{"compound": "Mn3Cr(PO4)4", "space_group": "Pm, #6", "method": "DFT-HSE06", "electronic permittivity": 3.54, "refractive index": 1.88, "birefringence": 0.130, "reflectance below the gap": 0.094, "electronic polarisability [Å³ per formula unit]": 29.5}
{"compound": "lithium tetrafluoroantimonate", "space_group": "P213, #198", "method": "DFT-HSE06", "electronic permittivity": 2.48, "refractive index": 1.57, "birefringence": 0.000, "reflectance below the gap": 0.050, "electronic polarisability [Å³ per formula unit]": 6.32}